Li3P (trilithium phosphide) (space group Fm-3m, #225), (311) facet / r²SCAN+rVV10 (remark: perhaps lowered by a distortion) / specific surface energy: 0.8 J/m^2
CsCu4Se3 (space group P4/mmm), (001) surface / PBE / specific surface energy: 0.2 J/m^2